At the rev-vdW-DF2 level, CH3CCH adsorbed on Mo/Si-terminated tetragonal MoSi2(110) shows a ΔZPE_ads of 0.08 eV, a Bader charge on the adsorbate (net) of -1.62 e, a ΔWF on adsorption, 1.25 nm² per adsorbate of -0.21 eV and a maximum harmonic vibrational wavenumber of the adsorbate of 2998 1/cm.

At the rev-vdW-DF2 level, Al(EtCp) adsorbed on Al/Ir-terminated IrAl(110) shows a ΔZPE_ads of 0.04 eV, a Bader charge on the adsorbate (net) of 1.17 e, a ΔWF on adsorption, 1.02 nm² per adsorbate of -0.90 eV and a maximum harmonic vibrational wavenumber of the adsorbate of 3154 1/cm.

At the rev-vdW-DF2 level, H2 on Si-terminated HfSi(210) (b < c < a setting) shows a ΔZPE_ads of 0.12 eV, a Bader charge on the adsorbate (net) of -0.07 e, a ΔWF on adsorption, 1.07 nm² per adsorbate of -0.13 eV and a maximum harmonic vibrational wavenumber of the adsorbate of 3591 1/cm.

At the rev-vdW-DF2 level, CH3CH(CH3)OH(ads) on Mo(110) shows a ΔZPE_ads of 0.02 eV, a Bader charge on the adsorbate (net) of -0.06 e, a ΔWF on adsorption, 1.12 nm² per adsorbate of -0.99 eV and a maximum harmonic vibrational wavenumber of the adsorbate of 3365 1/cm.

At the rev-vdW-DF2 level, cyclo-[CH2CH2CH2CH2CH2] on Si-terminated Mo3Si(110) shows a ΔZPE_ads of -0.01 eV, a Bader charge on the adsorbate (net) of -0.04 e, a ΔWF on adsorption, 1.35 nm² per adsorbate of -0.26 eV and a maximum harmonic vibrational wavenumber of the adsorbate of 3001 1/cm.

According to rev-vdW-DF2, CHCOH(ads) on Ir(211) has a ΔZPE_ads of 0.1 eV, a Bader charge on the adsorbate (net) of -0.26 e, a ΔWF on adsorption, 1.09 nm² per adsorbate of -0.16 eV and a maximum harmonic vibrational wavenumber of the adsorbate of 3549 1/cm.

At the rev-vdW-DF2 level, adsorbed SiF3I on Si-terminated tetragonal WSi2(112) shows a ΔZPE_ads of 0.02 eV, a Bader charge on the adsorbate (net) of -0.04 e, a ΔWF on adsorption, 1.24 nm² per adsorbate of 0.09 eV and a maximum harmonic vibrational wavenumber of the adsorbate of 942 1/cm.

At the rev-vdW-DF2 level, adsorbed CH3Cl on N/Ti-terminated TiN(100) shows a ΔZPE_ads of 0.03 eV, a Bader charge on the adsorbate (net) of -0.03 e, a ΔWF on adsorption, 1.07 nm² per adsorbate of -0.36 eV and a maximum harmonic vibrational wavenumber of the adsorbate of 3079 1/cm.

According to rev-vdW-DF2, SiCl2(CH3)2 adsorbed on Cu(111) has a ΔZPE_ads of 0 eV, a Bader charge on the adsorbate (net) of -0.03 e, a ΔWF on adsorption, 0.9 nm² per adsorbate of -0.19 eV and a maximum harmonic vibrational wavenumber of the adsorbate of 3033 1/cm.

According to rev-vdW-DF2, SiI4 adspecies on the Si termination of Mo5Si3(110) has a ΔZPE_ads of 0 eV, a Bader charge on the adsorbate (net) of -0.56 e, a ΔWF on adsorption, 1.01 nm² per adsorbate of -0.14 eV and a maximum harmonic vibrational wavenumber of the adsorbate of 297 1/cm.

According to rev-vdW-DF2, SiBr2Cl2 adsorbed on Si-terminated NbSi2(10-12) has a ΔZPE_ads of 0.02 eV, a Bader charge on the adsorbate (net) of -0.04 e, a ΔWF on adsorption, 1.53 nm² per adsorbate of -0.09 eV and a maximum harmonic vibrational wavenumber of the adsorbate of 579 1/cm.

According to rev-vdW-DF2, adsorbed CH3NCCH2 on Al/Sc-terminated Al3Sc(111) has a ΔZPE_ads of 0.07 eV, a Bader charge on the adsorbate (net) of -1.58 e, a ΔWF on adsorption, 1.16 nm² per adsorbate of -0.41 eV and a maximum harmonic vibrational wavenumber of the adsorbate of 3084 1/cm.

According to rev-vdW-DF2, atomic F adsorbed on Si/Ti-terminated C54-TiSi2(131) (axes a < b < c) has a ΔZPE_ads of 0.05 eV, a Bader charge on the adsorbate (net) of -0.65 e, a ΔWF on adsorption, 1.11 nm² per adsorbate of 0.50 eV and a maximum harmonic vibrational wavenumber of the adsorbate of 565 1/cm.

According to rev-vdW-DF2, BCl3(ads) on W(110) has a ΔZPE_ads of -0.01 eV, a Bader charge on the adsorbate (net) of -0.86 e, a ΔWF on adsorption, 1.14 nm² per adsorbate of -0.31 eV and a maximum harmonic vibrational wavenumber of the adsorbate of 580 1/cm.

At the rev-vdW-DF2 level, adsorbed CH2CCHCCH on Ni/Si-terminated NiSi(111) shows a ΔZPE_ads of 0.11 eV, a Bader charge on the adsorbate (net) of -2.56 e, a ΔWF on adsorption, 1.16 nm² per adsorbate of -0.42 eV and a maximum harmonic vibrational wavenumber of the adsorbate of 3110 1/cm.

According to rev-vdW-DF2, N2H4(ads) on Ru(10-11) has a ΔZPE_ads of 0.08 eV, a Bader charge on the adsorbate (net) of 0.17 e, a ΔWF on adsorption, 0.93 nm² per adsorbate of -1.54 eV and a maximum harmonic vibrational wavenumber of the adsorbate of 3363 1/cm.

According to rev-vdW-DF2, SiI3N(C(CH3)(NCH3))(CH3) adsorbed on Si-terminated IrSi(011) (axes b < a < c) (remark: a lower, chelated state may have been missed) has a ΔZPE_ads of 0.04 eV, a Bader charge on the adsorbate (net) of -0.13 e, a ΔWF on adsorption, 1.57 nm² per adsorbate of -0.94 eV and a maximum harmonic vibrational wavenumber of the adsorbate of 3069 1/cm.

At the rev-vdW-DF2 level, the Mo2N(001) slab (β phase, Mo/N termination) with CH3CCH adsorbed shows a ΔZPE_ads of 0 eV, a Bader charge on the adsorbate (net) of -0.97 e, a ΔWF on adsorption, 1.08 nm² per adsorbate of -0.21 eV and a maximum harmonic vibrational wavenumber of the adsorbate of 3016 1/cm.

At the rev-vdW-DF2 level, Al(C2H5)3 adspecies on the Al termination of RuAl(100) shows a ΔZPE_ads of 0.01 eV, a Bader charge on the adsorbate (net) of -0.41 e, a ΔWF on adsorption, 1.07 nm² per adsorbate of -0.12 eV and a maximum harmonic vibrational wavenumber of the adsorbate of 2991 1/cm.

At the rev-vdW-DF2 level, chd adsorbed on Ru/Si-terminated CsCl-type RuSi(110) (chd: 1,3-cyclohexadiene) shows a ΔZPE_ads of 0.04 eV, a Bader charge on the adsorbate (net) of -0.20 e, a ΔWF on adsorption, 0.97 nm² per adsorbate of -0.95 eV and a maximum harmonic vibrational wavenumber of the adsorbate of 3063 1/cm.

According to rev-vdW-DF2, Ta((CH3)3CN)(N(CH3)2)3 adsorbed on Si-terminated TaSi2(10-12) has a ΔZPE_ads of 0.15 eV, a Bader charge on the adsorbate (net) of -0.48 e, a ΔWF on adsorption, 2.04 nm² per adsorbate of -1.17 eV and a maximum harmonic vibrational wavenumber of the adsorbate of 3103 1/cm.

At the rev-vdW-DF2 level, C2H4 on Si-terminated TiSi(210) (b < c < a setting) shows a ΔZPE_ads of 0 eV, a Bader charge on the adsorbate (net) of -0.79 e, a ΔWF on adsorption, 0.97 nm² per adsorbate of -0.27 eV and a maximum harmonic vibrational wavenumber of the adsorbate of 3076 1/cm.

According to rev-vdW-DF2, SiCl2 adsorbed on Si-terminated ZrSi2(021) (axes c < a < b) has a ΔZPE_ads of 0.04 eV, a Bader charge on the adsorbate (net) of -0.26 e, a ΔWF on adsorption, 0.92 nm² per adsorbate of 0.22 eV and a maximum harmonic vibrational wavenumber of the adsorbate of 491 1/cm.

According to rev-vdW-DF2, Al(N(CH3)2)2Cl adsorbed on Al-terminated Al3Ta(110) has a ΔZPE_ads of 0.05 eV, a Bader charge on the adsorbate (net) of -0.87 e, a ΔWF on adsorption, 1.4 nm² per adsorbate of -0.34 eV and a maximum harmonic vibrational wavenumber of the adsorbate of 3009 1/cm.